Simulation summary

* SiO$_2$(101) (α-cristobalite, OSiMe3: 2.4 nm⁻², OH: 2.4 nm⁻²), O atom (in O2S; bonded to S, and to Si of the surface) of reacted SO2 (turned into CH3O2S (with CH3 from the slab, on Si)), coverage 0.61 per nm²: HSE06 ΔSCF on r2SCAN+rVV10 geometries (remark: its lab check passed, but had no case like this; one of several forms of this termination; other products may be lower) O 1s binding energy (referenced to the vacuum level of the adsorbate-free surface, calibrated to one measured line) 536.98 eV, O 1s CLS relative to the substrate component -0.25 eV
* clean m-HfO$_2$(001), surface O atom (bonded to Hf, and to Ge of the adsorbate; 0.6 Å above the adsorbate-free surface's top heavy atom) beside reacted GeH4 (split into GeH3 (on O) and H (on Hf)), coverage 0.95 per nm²: HSE06 ΔSCF on r2SCAN+rVV10 geometries (remark: its lab check passed, but had no case like this; the surface is metastable, as it has a lower form; other products may be lower) O 1s binding energy (referenced to the vacuum level of the adsorbate-free surface, calibrated to one measured line) 536.16 eV, O 1s CLS relative to the substrate component 0.12 eV
* surface-hydroxylated (0001) α-Al$_2$O$_3$ (areal density of bridging OH = 15.3 nm⁻²), surface O atom (bonded to H and 2 Al, and to Al of the adsorbate; donating an H bond to O; 0.2 Å above the adsorbate-free surface's top heavy atom) beside the adsorbed product of the step O-H* + AlMe3 → O-AlMe2* + CH4, coverage 0.73 per nm²: PBEsol ΔSCF on r2SCAN+rVV10 geometries (remark: its lab check passed, but had no case like this; the product may have lower forms) O 1s binding energy (referenced to the vacuum level of the adsorbate-free surface, calibrated to one measured line) 536.67 eV, O 1s CLS relative to the substrate component 2.33 eV
* (0001) face of wurtzite-structure ZnO after hydroxylation, carrying 5.6 OH bridges per nm², surface O atom (bonded to H and Zn, and to Zn of the adsorbate; donating an H bond to O; 0.6 Å above the adsorbate-free surface's top heavy atom) beside intact adsorbed ZnEt2, coverage 0.92 per nm²: HSE06 ΔSCF on r2SCAN+rVV10 geometries (remark: its lab check passed, but had no case like this; the slab has an unscreened polarization field; the slab's own field lowers the top's lines by roughly 0.2 eV against the substrate's; at best metastable, as a reacted form is lower; a bond of the surface opens) O 1s binding energy (referenced to the vacuum level of the adsorbate-free surface, calibrated to one measured line) 533.77 eV, O 1s CLS relative to the substrate component 0.65 eV
* clean m-ZrO$_2$($\bar{1}$11), surface O atom (bonded to 3 Zr, and to Hf of the adsorbate; 0.8 Å below the adsorbate-free surface's top heavy atom) beside the adsorbed product of the step Hf(NMe2)3* → Hf(NMe2)2* + NMe2* (earlier: Hf(NMe2)4 dissociates at its bond to NMe2), coverage 0.75 per nm²: r2SCAN ΔSCF on r2SCAN+rVV10 geometries (remark: its lab check passed, but had no case like this; the product may have lower forms) O 1s binding energy (referenced to the vacuum level of the adsorbate-free surface, calibrated to one measured line) 535.56 eV, O 1s CLS relative to the substrate component 0.41 eV, initial-state O 1s chemical shift referenced to the substrate signal 0.32 eV, core-hole screening contribution to the O 1s BE shift relative to the substrate signal 0.09 eV
* amorphous InGaZnO4 with 6.9 OH per nm², surface O atom (bonded to Ga and In, and to Zn of the adsorbate; 0.4 Å below the adsorbate-free surface's top heavy atom; one of 2 alike) beside the adsorbed product of the step O-H* + O-ZnEt* → (O)2Zn* + C2H6 (earlier: ZnEt2 binds at O-H and loses Et as C2H6), coverage 0.86 per nm²: PBEsol ΔSCF on r2SCAN+rVV10 geometries (remark: its lab check passed, but had no case like this; one small patch, and a learned potential made the glass; the surface is metastable, as it has a lower form; the product may have lower forms) O 1s binding energy (referenced to the vacuum level of the adsorbate-free surface, calibrated to one measured line) 535.10 eV, O 1s CLS relative to the substrate component 0.46 eV